DFT results

r2SCAN, with independent particles predicts that In [I4/mmm] has an extinction coefficient k of the film at 248 nm of 2.47 and a real part of the film's complex refractive index at 248 nm of 0.20.
r2SCAN with the gap of HSE06, with independent particles gives Ca3 Ir1 Na1 O6 [R-3c, No. 167] an extinction coefficient k of the film at 248 nm of 0.17 and a real part of the film's complex refractive index at 248 nm of 1.90.